DFT results

Within HISS, a fluorine substitutional on oxygen (F_O) (4-fold site) in M-GdTaO₄ (sublattice concentration 1/16) is found to have a computed largest gap near E_F of 4.479 eV, a computed E_gap (HOMO-LUMO) of 1.862 eV, a M_tot per cell of 27 Bohr magnetons and a maximum spin magnetic moment on a single atom of 6.941 Bohr magnetons. Rh2Cu3Ni3Pd4 in I4/mmm was studied in BEEF-vdW, where its near-Fermi-level density of states (DOS, window half-width ≈ 0.4 eV) equals 1.105 states/eV per atom, its spin polarization P close to the Fermi level equals -25.19 % and its maximum spin magnetic moment on a single atom equals 0.726 Bohr magnetons. Within PET-OMAD-S (machine-learned potential), Zr₂AlSi₂ in Immm is found to have an enthalpy of formation of -0.81 eV/atom. A (100) slab of α-WB in I4₁/amd (d_slab = 7.8 Å) was studied in PBEsol, where its near-Fermi-level density of states (DOS, window half-width ≈ 0.2 eV) equals 0.598 states/eV per atom. MnNi₃Ga in C2/c was studied in LDA, where its net magnetization equals 0.75 Bohr magnetons per atom. Within HSE06, a (101) slab of CaHf₄Zn₅ in P4/mmm (d_slab = 13.0 Å) is found to have a computed E_g of 0.00 eV. Within rev-vdW-DF2, La₂PbI₂ in C2/m is found to have an atomic volume of 40.3 Å³/atom. Within r2SCAN, the (100) surface of Au5Ag2Al in Pbam (14.0 Å film) is found to have a workfunction of 4.59 eV. A neutral vacant hydrogen site (Va_H) in fluorite-type PuH₂ (supercell of 24 atoms) was studied in PBEsol (remark: not the ground state), where its near-Fermi-level density of states (DOS, window half-width ≈ 0.4 eV) equals 1.793 states/eV per atom, its spin polarization P close to the Fermi level equals 83.76 %, its M_tot per cell equals 44.25 Bohr magnetons and its maximum spin magnetic moment on a single atom equals 4.363 Bohr magnetons. Na substituting for Mg in MgGa4O7 in C2/c (1 in 4) was studied in r2SCAN+D3(BJ)-ATM, where its computed largest gap near E_F equals 3.152 eV and its computed E_gap (HOMO-LUMO) equals 0.000 eV. Within r2SCAN, a gallium substitutional on rhodium (Ga_Rh) in Ti₂Rh in I4/mmm (sublattice concentration 1/9) is found to have a near-Fermi-level density of states (DOS, window half-width ≈ 0.4 eV) of 0.593 states/eV per atom. WRhPt in I4mm was studied in PBEsol, where its enthalpy of formation equals -0.25 eV/atom. An arsenic substitutional on nitrogen (As_N) (site 3 of 3) in Mg₂GaPN₄ in Pmn2₁ (sublattice concentration 1/16) was studied in HSE06, where its computed largest gap near E_F equals 3.359 eV and its computed E_gap (HOMO-LUMO) equals 3.359 eV. A neutral scandium-on-tantalum antisite (Sc_Ta) in ScHf₂TaC₄ in P2/m (supercell of 32 atoms) was studied in HSEsol, where its near-Fermi-level density of states (DOS, window half-width ≈ 0.4 eV) equals 0.174 states/eV per atom. A (100) slab of FrCuO in Cmcm (d_slab = 6.1 Å) was studied in r2SCAN, where its ionization potential equals 1.81 eV. Within r2SCAN, a gold substitutional on palladium (Au_Pd) in CsCl-type PdIn (sublattice concentration 1/16) is found to have an a-axis length of 3.282 angstrom, an average of the 8 shortest interatomic distances from the doping site of 2.882 angstrom and a per-atom volume change ΔV/V_0 of 0.830 %. Within r2SCAN, an iron substitutional on ruthenium (Fe_Ru) (next to 1 Co, 4 Ru, 8 Si and 1 W) in WRu₃CoSi₅ in P4mm (sublattice concentration 1/12) is found to have a near-Fermi-level density of states (DOS, window half-width ≈ 0.4 eV) of 0.448 states/eV per atom. Within r2SCAN+rVV10, Ca₂Ir₂Al₃ in C2/m is found to have an atomic volume of 19.7 Å³/atom. Within PET-OMat-S (machine-learned potential), La₄Co₂Si₃Ge in Cm is found to have an enthalpy of formation of -0.64 eV/atom. The (10-10) surface of MgNi in P63/mmc (4.3 Å film) was studied in r2SCAN+rVV10 (remark: doubtful: it includes the strain energy of another functional's geometry), where its surface energy equals 1.67 J/m^2. CuZn₂Al in I4/mmm was studied in PBEsol, where its near-Fermi-level density of states (DOS, window half-width ≈ 0.2 eV) equals 0.320 states/eV per atom, its average band velocity magnitude at E_F equals 11.11 10⁵ m/s, its isotropic shear modulus μ (Hill approximation) equals 16.67 GPa, its Hill-averaged Young's modulus equals 47.54 GPa, its C11 equals 148.5 GPa and its C12 equals 97.50 GPa. Within r2SCAN+SOC, a (11-20) slab of BaPtZn in P-6m2 (d_slab = 4.4 Å) (remark: doubtful) is found to have a near-Fermi-level density of states (DOS, window half-width ≈ 0.2 eV) of 0.377 states/eV per atom. The (110) surface of PdNi2Zn3 in P4/mmm (3.9 Å film) was studied in HSE06, where its workfunction equals 4.33 eV. Within r2SCAN, YTiNbIr2 in I-4m2 is found to have an atomic volume of 19.8 Å³/atom. Sc₂Ge₂Te₅ in Cm was studied in PET-MAD-S 1.6 (machine-learned potential), where its atomic volume equals 29.4 Å³/atom. Within LDA, MgZrN₂ in I4₁/amd is found to have an atomic volume of 11.0 Å³/atom. Within r2SCAN, a (110) slab of La₂Rh₂Au in Cmmm (d_slab = 11.4 Å) is found to have a near-Fermi-level density of states (DOS, window half-width ≈ 0.2 eV) of 0.536 states/eV per atom. A (100) slab of NbW in P4/nmm (d_slab = 11.3 Å) was studied in MS1, where its computed E_g equals 0.00 eV. The (110) surface of Zr2Co2Sn in Cmmm (7.4 Å film) was studied in v2-sregTM, where its workfunction equals 3.63 eV. A neutral Sc-on-Mg antisite in MgScTiS4 in Imma (28-atom cell) was studied in HSE06, where its near-Fermi-level density of states (DOS, window half-width ≈ 0.4 eV) equals 0.084 states/eV per atom, its spin polarization P close to the Fermi level equals 82.46 %, its M_tot per cell equals 5 Bohr magnetons and its maximum spin magnetic moment on a single atom equals 1.088 Bohr magnetons. Fe substituting for Ge in GeAs2Te4 in R-3m (25% Fe) was studied in rVV10, where its M_tot per cell equals 4 Bohr magnetons and its maximum spin magnetic moment on a single atom equals 3.077 Bohr magnetons. A neutral vacant aluminum site (Va_Al) in PtCu₂Al in P4/mmm (supercell of 32 atoms) was studied in r2SCAN, where its near-Fermi-level density of states (DOS, window half-width ≈ 0.4 eV) equals 0.304 states/eV per atom.